crystal  case  functional  remark  result
m-HfO<sub>2</sub>  rhenium incorporated on the hafnium sublattice, spin magnetic moments of 2 and 3 μB in charge states -1 and -2, respectively  r2SCAN  a lower electronic state was found; one charge is never the lowest (negative U); the spin is unsure; one vibration describes it poorly; such barriers missed their lab check, and real ones can be far lower  classical capture barrier from the configuration-coordinate curves (electron capture at charge -1) 1.05 eV
β-Si<sub>3</sub>N<sub>4</sub>  niobium incorporated on the silicon sublattice, M<sub>tot</sub> = 0 μ_B at q = -3, M<sub>tot</sub> = 1 μ_B at q = -4, metastable state at q = -3  HSE06  one charge is never the lowest (negative U); an unsure charge correction; such barriers missed their lab check, and real ones can be far lower  classical capture barrier from the configuration-coordinate curves (electron capture at charge -3) 0.00 eV; Marcus capture barrier (electron capture at charge -3) 0.00 eV